Calculated properties

reaction of [NbO(C3H2O4)(OH)(H2O)2] with C3H4O4 in water to give [NbO(C3H2O4)(C3H3O4)(H2O)2] and H2O, ligand, in any protonation state: malonate | r²SCAN-D4/SMD//B3LYP-D4 with no outer waters (remark: not checked against measurements, and ωB97M-V/SMD's mean absolute error on binding constants is 9.3 log units) | log K at 25 °C 1.5
the aqueous equilibrium [SiO2(OH)2]²⁻ + C6H6O3 ⇌ [SiO2(C6H5O3)(OH)]²⁻ + H2O, ligand, in any protonation state: maltolate | PBE0-D3(BJ)/SMD//B3LYP-D4 with no outer waters (remark: not checked against measurements, and ωB97M-V/SMD's mean absolute error on binding constants is 9.3 log units) | log K at 25 °C -2.4
reaction [Ta(C5H7O2)(OH)4] + C5H8O2 ⇌ [TaO(C5H7O2)2(OH)] + 2 H2O in aqueous solution, ligand, in any protonation state: acetylacetonate | ωB97M-V/SMD//B3LYP-D4 with 12 explicit outer waters (remark: not checked against measurements, and ωB97M-V/SMD's mean absolute error on binding constants is 2.5 log units) | log K at 25 °C 1.0 | ΔrG⦵(25 °C) -5.4 kJ/mol
reaction [Hf(OH)4(H2O)2] + C3H7NO3 ⇌ [Hf(C3H6NO3)(OH)3(H2O)] + 2 H2O in aqueous solution, ligand, in any protonation state: L-serinate | ωB97M-V/C-PCM//B3LYP-D4 with no outer waters (remark: not checked against measurements, and ωB97M-V/SMD's mean absolute error on binding constants is 9.3 log units) | log K at 25 °C 5.5
formation of [WO2(C2H3O2)2(OH)(H2O)]⁻ and H2O from [WO2(C2H3O2)(OH)2(H2O)]⁻ and C2H4O2 in aqueous media, ligand, in any protonation state: acetate | ωB97M-V/SMD//B3LYP-D4 with 12 explicit outer waters (remark: not checked against measurements, and ωB97M-V/SMD's mean absolute error on binding constants is 2.5 log units) | log K at 25 °C 0.8 | ΔrG⦵(25 °C) -4.7 kJ/mol
reaction [Ru(OH)4(H2O)2] + C2H8O7P2 ⇌ [Ru(C2H5O7P2)(OH)(H2O)2] + 3 H2O in aqueous solution, ligand, in any protonation state: 1-hydroxyethane-1,1-diphosphonate | PBE0-D3(BJ)/SMD//B3LYP-D4 with 12 explicit outer waters (remark: not checked against measurements, and ωB97M-V/SMD's mean absolute error on binding constants is 2.5 log units) | log K at 25 °C 11.4
the aqueous equilibrium [WO3(H2SiO4)]²⁻ + H4SiO4 + H2O ⇌ [WO2(H2SiO4)(H3SiO4)(OH)(H2O)]²⁻, ligand, in any protonation state: silicate | ωB97M-V/SMD//B3LYP-D4 with no outer waters (remark: not checked against measurements, and ωB97M-V/SMD's mean absolute error on binding constants is 9.3 log units) | log K at 25 °C 1.3 | ΔrG⦵(25 °C) -7.3 kJ/mol
reaction [Sn(C2H4NO2)(OH)3(H2O)] + C2H5NO2 ⇌ [Sn(C2H4NO2)2(OH)2] + 2 H2O in aqueous solution, ligand, in any protonation state: glycinate | ωB97M-V/SMD//B3LYP-D4 with 12 explicit outer waters plus a DLPNO-CCSD(T) correction found without them (remark: not checked against measurements, and ωB97M-V/SMD's mean absolute error on binding constants is 2.5 log units) | log K at 25 °C 0.6
reaction [Zr(OH)4(H2O)2] + C4H7NO4 ⇌ [Zr(C4H5NO4)(OH)2(H2O)2] + 2 H2O in aqueous solution, ligand, in any protonation state: iminodiacetate | PBE0-D3(BJ)/SMD//B3LYP-D4 with 12 explicit outer waters (remark: not checked against measurements, and ωB97M-V/SMD's mean absolute error on binding constants is 2.5 log units) | log K at 25 °C 10.6
reaction of [WO(C6H4O2)(C6H5O2)(OH)] with C6H6O2 in water to give [WO(C6H4O2)(C6H5O2)2] and H2O, ligand, in any protonation state: catecholate | PBE0-D3(BJ)/SMD//B3LYP-D4 with 12 explicit outer waters (remark: not checked against measurements, and ωB97M-V/SMD's mean absolute error on binding constants is 2.5 log units) | log K at 25 °C -4.6
reaction of [ReO3(OH)(H2O)] with C4H6O6 in water to give [ReO3(C4H5O6)(H2O)] and H2O, ligand, in any protonation state: L-tartrate | DLPNO-CCSD(T)/CBS//B3LYP-D4 plus ωB97M-V/SMD solvation with no outer waters (remark: not checked against measurements, and ωB97M-V/SMD's mean absolute error on binding constants is 9.3 log units) | log K at 25 °C -1.1
[TiO(C2H4NO2)(OH)3(H2O)]²⁻(aq) + C2H5NO2(aq) ⇌ [TiO(C2H4NO2)2(OH)2]²⁻(aq) + 2 H2O, ligand, in any protonation state: glycinate | LC-ωPBE-D3(BJ)/SMD//B3LYP-D4 with no outer waters (remark: not checked against measurements, and ωB97M-V/SMD's mean absolute error on binding constants is 9.3 log units) | log K at 25 °C 9.0
the aqueous equilibrium [Si(C3H2O4)(OH)4]²⁻ + C3H4O4 ⇌ [Si(C3H2O4)2(OH)2]²⁻ + 2 H2O, ligand, in any protonation state: malonate | ωB97M-V/SMD//B3LYP-D4 with 12 explicit outer waters plus a DLPNO-CCSD(T) correction found without them (remark: not checked against measurements, and ωB97M-V/SMD's mean absolute error on binding constants is 2.5 log units; a species often fell apart among outer waters) | log K at 25 °C 7.2